Calculated properties

Pb₂SeTe (P4/nmm), (101)-oriented surface, 8.4 Å thick by vdW-DF-cx → surface energy 0.5 J m-2
Ta₃Ru₄Al (R3̄m) by MACE-MPA-0 (machine-learned potential) → C44 56.32 GPa, Voigt-Reuss-Hill Poisson ratio ν_VRH 0.385, polycrystalline longitudinal elastic wave velocity vl 5.043 km s⁻¹, transverse acoustic velocity vT in polycrystalline form 2.183 km s⁻¹, Debye temperature from elastic constants 296.1 K